DFT results

At the r2SCAN+rVV10 level, RbTiTaO5 (space group Pnma) (temperature: 300) shows a lattice thermal conductivity in its best direction at 300 K by the Boltzmann equation in r2SCAN of 4.91 W/(m K), a mean lattice thermal conductivity with one isotope of each element at 300 K by the Boltzmann equation in r2SCAN of 2.89 W/(m K), a share of the heat-carrying phonons' scattering that is by four-phonon collisions at 300 K by the Boltzmann equation in r2SCAN of 9.0 %, a free path beyond which half of the heat is carried at 300 K by the Boltzmann equation in r2SCAN of 14.7 nm, a lattice thermal conductivity along a at 300 K by the Boltzmann equation in r2SCAN of 2.53 W/(m K) and a lattice thermal conductivity along b at 300 K by the Boltzmann equation in r2SCAN of 4.91 W/(m K).
According to r²SCAN, tetragonal Cs2 Ge1 Pb1 (space group No. 112) has a lattice thermal conductivity in its best direction at 300 K by the Boltzmann equation in r2SCAN of 0.20 W/(m K).
At the r2SCAN+rVV10 level, orthorhombic Ag2 O2 Pd1 (space group No. 71) (temperature: 300) shows a lattice thermal conductivity in its best direction at 300 K by the Boltzmann equation in r2SCAN of 8.78 W/(m K), a mean lattice thermal conductivity with one isotope of each element at 300 K by the Boltzmann equation in r2SCAN of 4.75 W/(m K), a share of the heat-carrying phonons' scattering that is by four-phonon collisions at 300 K by the Boltzmann equation in r2SCAN of 21.8 %, a free path beyond which half of the heat is carried at 300 K by the Boltzmann equation in r2SCAN of 6.0 nm, a lattice thermal conductivity along a at 300 K by the Boltzmann equation in r2SCAN of 8.78 W/(m K) and a lattice thermal conductivity along b at 300 K by the Boltzmann equation in r2SCAN of 4.43 W/(m K).
According to r²SCAN, tetragonal PdSe (palladium monoselenide) (space group No. 84) (temperature: 300, grain: 50) (remark: without scattering by electrons) has a lattice thermal conductivity in its best direction at 300 K by the Boltzmann equation in r2SCAN of 10.00 W/(m K), a mean lattice thermal conductivity with one isotope of each element at 300 K by the Boltzmann equation in r2SCAN of 9.31 W/(m K), a lattice thermal conductivity along a at 300 K by the Boltzmann equation in r2SCAN of 10.00 W/(m K), a lattice thermal conductivity along b at 300 K by the Boltzmann equation in r2SCAN of 10.00 W/(m K) and a lattice thermal conductivity along c at 300 K by the Boltzmann equation in r2SCAN of 7.24 W/(m K).
According to r²SCAN, tetragonal ZnGa₂O₄ (zinc gallium oxide) (space group No. 91) has a lattice thermal conductivity in its best direction at 300 K by the Boltzmann equation in r2SCAN of 19.44 W/(m K).
At the r²SCAN level, cubic Lu₂O₃ (lutetium sesquioxide) (space group No. 206) (temperature: 300) shows a lattice thermal conductivity in its best direction at 300 K by the Boltzmann equation in r2SCAN of 13.81 W/(m K), a mean lattice thermal conductivity with one isotope of each element at 300 K by the Boltzmann equation in r2SCAN of 13.87 W/(m K), a share of the heat-carrying phonons' scattering that is by four-phonon collisions at 300 K by the Boltzmann equation in r2SCAN of 2.3 %, a free path beyond which half of the heat is carried at 300 K by the Boltzmann equation in r2SCAN of 158.6 nm, a lattice thermal conductivity along a at 300 K by the Boltzmann equation in r2SCAN of 13.81 W/(m K) and a lattice thermal conductivity along b at 300 K by the Boltzmann equation in r2SCAN of 13.81 W/(m K). Experiment gives it a thermal conductivity of 12.6 W/(m K) (bixbyite).
According to r2SCAN+rVV10, monoclinic S1 Se2 (space group No. 5) (temperature: 300) has a lattice thermal conductivity in its best direction at 300 K by the Boltzmann equation in r2SCAN of 3.80 W/(m K), a mean lattice thermal conductivity with one isotope of each element at 300 K by the Boltzmann equation in r2SCAN of 1.80 W/(m K), a share of the heat-carrying phonons' scattering that is by four-phonon collisions at 300 K by the Boltzmann equation in r2SCAN of 13.2 %, a free path beyond which half of the heat is carried at 300 K by the Boltzmann equation in r2SCAN of 10.6 nm, a lattice thermal conductivity along a at 300 K by the Boltzmann equation in r2SCAN of 0.89 W/(m K) and a lattice thermal conductivity along b at 300 K by the Boltzmann equation in r2SCAN of 0.63 W/(m K).
According to r2SCAN+rVV10, InAs (indium monoarsenide) has a lattice thermal conductivity in its best direction at 300 K by the Boltzmann equation in r2SCAN of 26.85 W/(m K).
According to r²SCAN, tetragonal Ir1 Si3 Tc1 (space group No. 116) has a lattice thermal conductivity in its best direction at 300 K by the Boltzmann equation in r2SCAN of 4.99 W/(m K).
According to r²SCAN, delta-lanthanum metaborate (temperature: 300) has a lattice thermal conductivity in its best direction at 300 K by the Boltzmann equation in r2SCAN of 6.07 W/(m K), a mean lattice thermal conductivity with one isotope of each element at 300 K by the Boltzmann equation in r2SCAN of 5.96 W/(m K), a share of the heat-carrying phonons' scattering that is by four-phonon collisions at 300 K by the Boltzmann equation in r2SCAN of 4.6 %, a free path beyond which half of the heat is carried at 300 K by the Boltzmann equation in r2SCAN of 18.1 nm, a lattice thermal conductivity along a at 300 K by the Boltzmann equation in r2SCAN of 5.86 W/(m K) and a lattice thermal conductivity along b at 300 K by the Boltzmann equation in r2SCAN of 6.07 W/(m K).
According to r²SCAN, Ag2ZnSiTe4 (space group I-4) (temperature: 300) has a lattice thermal conductivity in its best direction at 300 K by the Boltzmann equation in r2SCAN of 1.29 W/(m K), a mean lattice thermal conductivity with one isotope of each element at 300 K by the Boltzmann equation in r2SCAN of 1.28 W/(m K), a share of the heat-carrying phonons' scattering that is by four-phonon collisions at 300 K by the Boltzmann equation in r2SCAN of 23.0 %, a free path beyond which half of the heat is carried at 300 K by the Boltzmann equation in r2SCAN of 59.8 nm, a lattice thermal conductivity along a at 300 K by the Boltzmann equation in r2SCAN of 1.29 W/(m K) and a lattice thermal conductivity along b at 300 K by the Boltzmann equation in r2SCAN of 1.29 W/(m K).
At the r²SCAN level, LaRu3IrSb12 (space group R-3) (temperature: 300) shows a lattice thermal conductivity in its best direction at 300 K by the Boltzmann equation in r2SCAN of 2.33 W/(m K), a mean lattice thermal conductivity with one isotope of each element at 300 K by the Boltzmann equation in r2SCAN of 2.08 W/(m K), a share of the heat-carrying phonons' scattering that is by four-phonon collisions at 300 K by the Boltzmann equation in r2SCAN of 14.0 %, a free path beyond which half of the heat is carried at 300 K by the Boltzmann equation in r2SCAN of 11.4 nm, a lattice thermal conductivity along a at 300 K by the Boltzmann equation in r2SCAN of 1.89 W/(m K) and a lattice thermal conductivity along b at 300 K by the Boltzmann equation in r2SCAN of 1.89 W/(m K).